Computed values

ωB97M-V/SMD//B3LYP-D4 with no outer waters predicts that [Ta(C6H5O)(OH)5]⁻(aq) (octahedral, singlet, ligand bound by 1 phenolic O; ligand, in any protonation state: phenolate) has a Ta–ligand phenolic O Wiberg bond index of 0.69, a lowest Ta–OH WBI of 0.69 and a max. WBI(Ta–OH) of 0.80.